Simulation summary

| Crystal | Symmetry | Case | Theory | Remark | Result |
|---|---|---|---|---|---|
| CrRu₃Al₂ | Cmmm | - | DFT (PBEsol) | - | formation energy -0.41 eV/atom |
| Bi₂YS₄Cl | C2/m | - | M06-HF | - | calculated band gap 6.92 eV |
| C₁₈H₁₆N₂O₄ | P1̄ | at 3 GPa | r2SCAN+D3(BJ) | doubtful | hole mass (harmonic mean over directions) 3.666 m_e |
| Ti₃TaCu₃ | R3m | - | SevenNet-0 (machine-learned potential) | - | formation energy 0.04 eV/atom |